amorphous InGaZnO₄, Zn atom (bonded to 5 O; 2.62 Å from the defect) at interstitial H (charge -1; as a hydroxyl; nearest metals Zn at 2.6 Å, Zn at 2.7 Å, In at 2.7 Å, Ga at 3.1 Å and Ga at 3.3 Å)
functional: LAK on r2SCAN geometries
remark: such values missed their lab check; a learned potential made the glass; metals trap two of the electrons, and in HSE06 such forms are almost never as stable as charge +1; includes a lasting rearrangement of the glass
⁶⁷Zn C_Q: 19.8 MHz